Simulation summary

non-crystalline InGaZnO4, O atom (bonded to 3 In; 3.03 Å from the defect) at an O vacancy holding one H (charge -1; as H on metal; the missing O was bonded to 3 In and 1 Ga; nearest metals In at 2.1 Å, In at 2.3 Å, Ga at 2.4 Å, In at 2.6 Å and Ga at 3.7 Å) by LAK on r²SCAN geometries (remark: such values missed their lab check; a learned potential made the glass; metals trap two of the electrons, and in HSE06 such forms are almost never as stable as charge +1) → quadrupole coupling C_Q of ¹⁷O 3.96 MHz